Computed values

crystal & space group & system & method & calculated bandgap energy [eV] \\
\hline
Zn3Ti & No. 123 & - & PBEsol+DMFT & 0.00 \\
Hf4Fe & I4/m & at 6 GPa & HSE06 & 0.00 \\